We ran r2SCAN + SOC on negative charge carriers (e⁻) in chalcopyrite-type ZnSiP2 and found that its thermoelectric power (TEP) at 300 K with doping of 1e+18 per cubic centimetre is -449 uV/K, its thermoelectric power (TEP) at 300 K with doping of 1e+19 per cubic centimetre is -266 uV/K, its thermoelectric power (TEP) at 300 K with doping of 1e+20 per cubic centimetre is -126 uV/K and its thermoelectric power (TEP) at 300 K with doping of 1e+21 per cubic centimetre is -35 uV/K. When holes in NaClO3 [P213] is calculated with r2SCAN + SOC (remark: The holes are so heavy that they may hop rather than move in bands, which the calculation assumes), the thermoelectric power (TEP) at 300 K with doping of 1e+18 per cubic centimetre is 815 uV/K, the thermoelectric power (TEP) at 300 K with doping of 1e+19 per cubic centimetre is 616 uV/K, the thermoelectric power (TEP) at 300 K with doping of 1e+20 per cubic centimetre is 418 uV/K and the thermoelectric power (TEP) at 300 K with doping of 1e+21 per cubic centimetre is 217 uV/K. We ran HSE06 + SOC on holes in Mg3TeO6 [R-3] (remark: The holes are so heavy that they may hop rather than move in bands, which the calculation assumes) and found that its thermoelectric power (TEP) at 300 K with doping of 1e+18 per cubic centimetre is 774 uV/K, its thermoelectric power (TEP) at 300 K with doping of 1e+19 per cubic centimetre is 576 uV/K, its thermoelectric power (TEP) at 300 K with doping of 1e+20 per cubic centimetre is 378 uV/K and its thermoelectric power (TEP) at 300 K with doping of 1e+21 per cubic centimetre is 183 uV/K. We ran r2SCAN + SOC on negative charge carriers (e⁻) in AuSiAs [C2, no. 5] (remark: The undoped crystal's own electrons and holes change the coefficient by 10 μV/K or more up to 10¹⁸ per cm³ at 600 K and up to 10¹⁹ at 900 K, and the second set's often at heavier doping and lower temperature too. Those values hang on the gap, and on giving electrons and holes the same relaxation time. r2SCAN usually makes a gap too narrow. HSE06 gives these bands a gap of 0.78 eV) and found that its thermoelectric power (TEP) at 300 K with doping of 1e+18 per cubic centimetre is -515 uV/K, its thermoelectric power (TEP) at 300 K with doping of 1e+19 per cubic centimetre is -324 uV/K, its thermoelectric power (TEP) at 300 K with doping of 1e+20 per cubic centimetre is -158 uV/K and its thermoelectric power (TEP) at 300 K with doping of 1e+21 per cubic centimetre is -45 uV/K. We ran r2SCAN + SOC on negative charge carriers (e⁻) in BaCaSiS4 [P2_1/m, no. 11] and found that its thermoelectric power (TEP) at 300 K with doping of 1e+18 per cubic centimetre is -473 uV/K, its thermoelectric power (TEP) at 300 K with doping of 1e+19 per cubic centimetre is -278 uV/K, its thermoelectric power (TEP) at 300 K with doping of 1e+20 per cubic centimetre is -109 uV/K and its thermoelectric power (TEP) at 300 K with doping of 1e+21 per cubic centimetre is -29 uV/K. When negative charge carriers (e⁻) in BiInTa2O8 [P-1, no. 2] is calculated with HSE06 + SOC, the thermoelectric power (TEP) at 300 K with doping of 1e+18 per cubic centimetre is -690 uV/K, the thermoelectric power (TEP) at 300 K with doping of 1e+19 per cubic centimetre is -492 uV/K, the thermoelectric power (TEP) at 300 K with doping of 1e+20 per cubic centimetre is -295 uV/K and the thermoelectric power (TEP) at 300 K with doping of 1e+21 per cubic centimetre is -106 uV/K. We ran r2SCAN + SOC on negative charge carriers (e⁻) in AgAlSeS [I2_12_12_1, no. 24] and found that its thermoelectric power (TEP) at 300 K with doping of 1e+18 per cubic centimetre is -296 uV/K, its thermoelectric power (TEP) at 300 K with doping of 1e+19 per cubic centimetre is -122 uV/K and its thermoelectric power (TEP) at 300 K with doping of 1e+20 per cubic centimetre is -32 uV/K. When free holes in Na2Mg2RuH8 [Pbam, no. 55] is calculated with r2SCAN + SOC (remark: The holes are so heavy that they may hop rather than move in bands, which the calculation assumes), the thermoelectric power (TEP) at 300 K with doping of 1e+18 per cubic centimetre is 689 uV/K, the thermoelectric power (TEP) at 300 K with doping of 1e+19 per cubic centimetre is 491 uV/K, the thermoelectric power (TEP) at 300 K with doping of 1e+20 per cubic centimetre is 294 uV/K and the thermoelectric power (TEP) at 300 K with doping of 1e+21 per cubic centimetre is 107 uV/K. When holes in Th2O(PO4)2 [Cmce] is calculated with HSE06 + SOC, the thermoelectric power (TEP) at 300 K with doping of 1e+18 per cubic centimetre is 622 uV/K, the thermoelectric power (TEP) at 300 K with doping of 1e+19 per cubic centimetre is 425 uV/K, the thermoelectric power (TEP) at 300 K with doping of 1e+20 per cubic centimetre is 235 uV/K and the thermoelectric power (TEP) at 300 K with doping of 1e+21 per cubic centimetre is 88 uV/K. When free holes in cubic ScF3 is calculated with HSE06 + SOC, the thermoelectric power (TEP) at 300 K with doping of 1e+18 per cubic centimetre is 819 uV/K, the thermoelectric power (TEP) at 300 K with doping of 1e+19 per cubic centimetre is 621 uV/K, the thermoelectric power (TEP) at 300 K with doping of 1e+20 per cubic centimetre is 423 uV/K and the thermoelectric power (TEP) at 300 K with doping of 1e+21 per cubic centimetre is 229 uV/K. We ran r2SCAN + SOC on free holes in CdZnTeSe [I2_12_12_1, no. 24] (remark: The undoped crystal's own electrons and holes change the coefficient by 10 μV/K or more up to 10¹⁸ per cm³ at 900 K, and the second set's often at heavier doping and lower temperature too. Those values hang on the gap, and on giving electrons and holes the same relaxation time. r2SCAN usually makes a gap too narrow. HSE06 gives these bands a gap of 1.41 eV) and found that its thermoelectric power (TEP) at 300 K with doping of 1e+18 per cubic centimetre is 429 uV/K, its thermoelectric power (TEP) at 300 K with doping of 1e+19 per cubic centimetre is 249 uV/K, its thermoelectric power (TEP) at 300 K with doping of 1e+20 per cubic centimetre is 116 uV/K and its thermoelectric power (TEP) at 300 K with doping of 1e+21 per cubic centimetre is 38 uV/K. When negative charge carriers (e⁻) in Cu2In2SeS3 [C2, no. 5] is calculated with HSE06 + SOC, the thermoelectric power (TEP) at 300 K with doping of 1e+18 per cubic centimetre is -237 uV/K, the thermoelectric power (TEP) at 300 K with doping of 1e+19 per cubic centimetre is -86 uV/K and the thermoelectric power (TEP) at 300 K with doping of 1e+20 per cubic centimetre is -25 uV/K. When holes in BaCa2V2O8 [R-3] is calculated with HSE06 + SOC (remark: The holes are so heavy that they may hop rather than move in bands, which the calculation assumes), the thermoelectric power (TEP) at 300 K with doping of 1e+18 per cubic centimetre is 823 uV/K, the thermoelectric power (TEP) at 300 K with doping of 1e+19 per cubic centimetre is 625 uV/K, the thermoelectric power (TEP) at 300 K with doping of 1e+20 per cubic centimetre is 426 uV/K and the thermoelectric power (TEP) at 300 K with doping of 1e+21 per cubic centimetre is 229 uV/K. When holes in CuAlZrS4 [Imma] is calculated with HSE06 + SOC, the thermoelectric power (TEP) at 300 K with doping of 1e+18 per cubic centimetre is 540 uV/K, the thermoelectric power (TEP) at 300 K with doping of 1e+19 per cubic centimetre is 348 uV/K, the thermoelectric power (TEP) at 300 K with doping of 1e+20 per cubic centimetre is 180 uV/K and the thermoelectric power (TEP) at 300 K with doping of 1e+21 per cubic centimetre is 51 uV/K. When negative charge carriers (e⁻) in Ag2MgGaF7 [Imma, no. 74] is calculated with r2SCAN + SOC, the thermoelectric power (TEP) at 300 K with doping of 1e+18 per cubic centimetre is -414 uV/K, the thermoelectric power (TEP) at 300 K with doping of 1e+19 per cubic centimetre is -222 uV/K and the thermoelectric power (TEP) at 300 K with doping of 1e+20 per cubic centimetre is -74 uV/K. When negative charge carriers (e⁻) in LiRh2Si2 [P4/mbm, no. 127] is calculated with r2SCAN + SOC (remark: The undoped crystal's own electrons and holes change the coefficient by 10 μV/K or more up to 10²¹ per cm³ at 300 K, up to 10²¹ at 600 K and up to 10²¹ at 900 K, and the second set's often at heavier doping and lower temperature too. Those values, of which some even have their sign reversed, hang on the overlap, and on giving electrons and holes the same relaxation time. HSE06 gives these bands no gap), the thermoelectric power (TEP) at 300 K with doping of 1e+18 per cubic centimetre is 4 uV/K, the thermoelectric power (TEP) at 300 K with doping of 1e+19 per cubic centimetre is 4 uV/K, the thermoelectric power (TEP) at 300 K with doping of 1e+20 per cubic centimetre is 4 uV/K and the thermoelectric power (TEP) at 300 K with doping of 1e+21 per cubic centimetre is 2 uV/K. When free holes in CaCu2P2 [I4/mmm, no. 139] is calculated with r2SCAN + SOC (remark: The undoped crystal's own electrons and holes change the coefficient by 10 μV/K or more up to 10²¹ per cm³ at 300 K, up to 10²¹ at 600 K and up to 10²¹ at 900 K, and the second set's often at heavier doping and lower temperature too. Those values, of which some even have their sign reversed, hang on the overlap, and on giving electrons and holes the same relaxation time. r2SCAN can close a real gap), the thermoelectric power (TEP) at 300 K with doping of 1e+18 per cubic centimetre is -10 uV/K, the thermoelectric power (TEP) at 300 K with doping of 1e+19 per cubic centimetre is -10 uV/K, the thermoelectric power (TEP) at 300 K with doping of 1e+20 per cubic centimetre is -9 uV/K and the thermoelectric power (TEP) at 300 K with doping of 1e+21 per cubic centimetre is 0 uV/K. When electrons in SrTiTeO6 [P312] is calculated with r2SCAN + SOC, the thermoelectric power (TEP) at 300 K with doping of 1e+18 per cubic centimetre is -507 uV/K, the thermoelectric power (TEP) at 300 K with doping of 1e+19 per cubic centimetre is -312 uV/K, the thermoelectric power (TEP) at 300 K with doping of 1e+20 per cubic centimetre is -139 uV/K and the thermoelectric power (TEP) at 300 K with doping of 1e+21 per cubic centimetre is -39 uV/K. When negative charge carriers (e⁻) in CsPO3 [Pnma, no. 62] is calculated with r2SCAN + SOC, the thermoelectric power (TEP) at 300 K with doping of 1e+18 per cubic centimetre is -399 uV/K, the thermoelectric power (TEP) at 300 K with doping of 1e+19 per cubic centimetre is -209 uV/K and the thermoelectric power (TEP) at 300 K with doping of 1e+20 per cubic centimetre is -66 uV/K. When free holes in LiCaMgSiN3 [C2/m, no. 12] is calculated with HSE06 + SOC, the thermoelectric power (TEP) at 300 K with doping of 1e+18 per cubic centimetre is 547 uV/K, the thermoelectric power (TEP) at 300 K with doping of 1e+19 per cubic centimetre is 350 uV/K, the thermoelectric power (TEP) at 300 K with doping of 1e+20 per cubic centimetre is 167 uV/K and the thermoelectric power (TEP) at 300 K with doping of 1e+21 per cubic centimetre is 53 uV/K. When free holes in PdSeO3 [P2_1/m, no. 11] is calculated with r2SCAN + SOC (remark: The undoped crystal's own electrons and holes change the coefficient by 10 μV/K or more up to 10¹⁸ per cm³ at 900 K, and the second set's often at heavier doping and lower temperature too. Those values hang on the gap, and on giving electrons and holes the same relaxation time. r2SCAN usually makes a gap too narrow. HSE06 gives these bands a gap of 2.80 eV), the thermoelectric power (TEP) at 300 K with doping of 1e+18 per cubic centimetre is 626 uV/K, the thermoelectric power (TEP) at 300 K with doping of 1e+19 per cubic centimetre is 428 uV/K, the thermoelectric power (TEP) at 300 K with doping of 1e+20 per cubic centimetre is 236 uV/K and the thermoelectric power (TEP) at 300 K with doping of 1e+21 per cubic centimetre is 86 uV/K. When free holes in Ba2ScTaS6 [P2_1/c, no. 14] is calculated with r2SCAN + SOC (remark: The undoped crystal's own electrons and holes change the coefficient by 10 μV/K or more up to 10¹⁹ per cm³ at 900 K, and the second set's often at heavier doping and lower temperature too. Those values, of which some even have their sign reversed, hang on the gap, and on giving electrons and holes the same relaxation time. r2SCAN usually makes a gap too narrow. HSE06 gives these bands a gap of 1.47 eV), the thermoelectric power (TEP) at 300 K with doping of 1e+18 per cubic centimetre is 669 uV/K, the thermoelectric power (TEP) at 300 K with doping of 1e+19 per cubic centimetre is 472 uV/K, the thermoelectric power (TEP) at 300 K with doping of 1e+20 per cubic centimetre is 282 uV/K and the thermoelectric power (TEP) at 300 K with doping of 1e+21 per cubic centimetre is 115 uV/K. We ran r2SCAN + SOC on negative charge carriers (e⁻) in Cs2LiVO4 [Cmc2_1, no. 36] (remark: The electrons are so heavy that they may hop rather than move in bands, which the calculation assumes) and found that its thermoelectric power (TEP) at 300 K with doping of 1e+18 per cubic centimetre is -745 uV/K, its thermoelectric power (TEP) at 300 K with doping of 1e+19 per cubic centimetre is -546 uV/K, its thermoelectric power (TEP) at 300 K with doping of 1e+20 per cubic centimetre is -349 uV/K and its thermoelectric power (TEP) at 300 K with doping of 1e+21 per cubic centimetre is -159 uV/K. We ran r2SCAN + SOC on negative charge carriers (e⁻) in Sr6TeSe5 [C2/m, no. 12] and found that its thermoelectric power (TEP) at 300 K with doping of 1e+18 per cubic centimetre is -490 uV/K, its thermoelectric power (TEP) at 300 K with doping of 1e+19 per cubic centimetre is -295 uV/K, its thermoelectric power (TEP) at 300 K with doping of 1e+20 per cubic centimetre is -121 uV/K and its thermoelectric power (TEP) at 300 K with doping of 1e+21 per cubic centimetre is -27 uV/K. We ran r2SCAN + SOC on negative charge carriers (e⁻) in BaCu2SiTe4 [I222, no. 23] (remark: The undoped crystal's own electrons and holes change the coefficient by 10 μV/K or more up to 10¹⁸ per cm³ at 300 K, up to 10¹⁹ at 600 K and up to 10¹⁹ at 900 K, and the second set's often at heavier doping and lower temperature too. Those values hang on the gap, and on giving electrons and holes the same relaxation time. r2SCAN usually makes a gap too narrow. HSE06 gives these bands a gap of 0.59 eV) and found that its thermoelectric power (TEP) at 300 K with doping of 1e+18 per cubic centimetre is -146 uV/K, its thermoelectric power (TEP) at 300 K with doping of 1e+19 per cubic centimetre is -160 uV/K and its thermoelectric power (TEP) at 300 K with doping of 1e+20 per cubic centimetre is -48 uV/K. We ran HSE06 + SOC on negative charge carriers (e⁻) in Ba3Sr2CaTe6 [C2/m, no. 12] and found that its thermoelectric power (TEP) at 300 K with doping of 1e+18 per cubic centimetre is -481 uV/K, its thermoelectric power (TEP) at 300 K with doping of 1e+19 per cubic centimetre is -286 uV/K, its thermoelectric power (TEP) at 300 K with doping of 1e+20 per cubic centimetre is -115 uV/K and its thermoelectric power (TEP) at 300 K with doping of 1e+21 per cubic centimetre is -28 uV/K. When electrons in BaCa2PdO5 [Immm] is calculated with HSE06 + SOC, the thermoelectric power (TEP) at 300 K with doping of 1e+18 per cubic centimetre is -465 uV/K, the thermoelectric power (TEP) at 300 K with doping of 1e+19 per cubic centimetre is -274 uV/K, the thermoelectric power (TEP) at 300 K with doping of 1e+20 per cubic centimetre is -130 uV/K and the thermoelectric power (TEP) at 300 K with doping of 1e+21 per cubic centimetre is -45 uV/K. When free holes in BeGeAsP [Cc, no. 9] is calculated with HSE06 + SOC, the thermoelectric power (TEP) at 300 K with doping of 1e+18 per cubic centimetre is 396 uV/K, the thermoelectric power (TEP) at 300 K with doping of 1e+19 per cubic centimetre is 219 uV/K, the thermoelectric power (TEP) at 300 K with doping of 1e+20 per cubic centimetre is 103 uV/K and the thermoelectric power (TEP) at 300 K with doping of 1e+21 per cubic centimetre is 37 uV/K. When electrons in Si2TeSe3 [Cm] is calculated with r2SCAN + SOC, the thermoelectric power (TEP) at 300 K with doping of 1e+18 per cubic centimetre is -439 uV/K, the thermoelectric power (TEP) at 300 K with doping of 1e+19 per cubic centimetre is -246 uV/K, the thermoelectric power (TEP) at 300 K with doping of 1e+20 per cubic centimetre is -89 uV/K and the thermoelectric power (TEP) at 300 K with doping of 1e+21 per cubic centimetre is -33 uV/K. When free holes in NaCdVO4 [Cmcm, no. 63] is calculated with HSE06 + SOC, the thermoelectric power (TEP) at 300 K with doping of 1e+18 per cubic centimetre is 554 uV/K, the thermoelectric power (TEP) at 300 K with doping of 1e+19 per cubic centimetre is 357 uV/K, the thermoelectric power (TEP) at 300 K with doping of 1e+20 per cubic centimetre is 177 uV/K and the thermoelectric power (TEP) at 300 K with doping of 1e+21 per cubic centimetre is 102 uV/K. When electrons in Al2SiS [I-42d] is calculated with HSE06 + SOC, the thermoelectric power (TEP) at 300 K with doping of 1e+18 per cubic centimetre is -420 uV/K, the thermoelectric power (TEP) at 300 K with doping of 1e+19 per cubic centimetre is -231 uV/K, the thermoelectric power (TEP) at 300 K with doping of 1e+20 per cubic centimetre is -87 uV/K and the thermoelectric power (TEP) at 300 K with doping of 1e+21 per cubic centimetre is -28 uV/K. We ran r2SCAN + SOC on electrons in Mg(NO3)2·2H2O [P21/c] and found that its thermoelectric power (TEP) at 300 K with doping of 1e+18 per cubic centimetre is -692 uV/K, its thermoelectric power (TEP) at 300 K with doping of 1e+19 per cubic centimetre is -494 uV/K, its thermoelectric power (TEP) at 300 K with doping of 1e+20 per cubic centimetre is -298 uV/K and its thermoelectric power (TEP) at 300 K with doping of 1e+21 per cubic centimetre is -121 uV/K.